- SrCaCdAsSb (Cmc21), -1% uniaxial strain along [100]: HSE06 calculated energy band gap 1.15 eV
- CsAcSeTe (R3m), -1.6% uniaxial strain along [0001]: HSE06 calculated energy band gap 2.72 eV
- WMo2Pt (Ama2), on the lattice of TiMo2Pt: PBEsol calculated energy band gap 0.00 eV
- rhombohedral SnInAu<sub>2</sub>Sb<sub>2</sub> (R3m, No. 160): HISS (remark: doubtful: it relaxed to a cell whose proportions differ from the given one's by over 8%) calculated energy band gap 0.00 eV